Simulation summary

formula, case, functional, remark, log10 of the upper limit to the total single-step unimolecular decomposition rate in s⁻¹ at 100 °C, log10 of the upper limit to the total single-step unimolecular decomposition rate in s⁻¹ at 200 °C, log10 of the upper limit to the total single-step unimolecular decomposition rate in s⁻¹ at 300 °C, log10 of the upper limit to the total single-step unimolecular decomposition rate in s⁻¹ at 400 °C, "T at which k_uni,max = 0.01 s⁻¹ (upper bound, all one-step unimolecular decomposition channels) [°C]"
gaseous MoOCl3, 10 Pa in 100 Pa of N2, unimolecular rate theory on ωB97M-V//PBE0-D3(BJ), this method missed its lab check on main-group rates; faster routes may be missing, -28.1, -18.7, -13.0, -9.1, 745